DFT results

HSE predicts that a (110) slab of Sn5 Te6 in C2/m (12.4 Å film) has a density of states within about 0.2 eV of the Fermi energy of 0.379 states/eV per atom.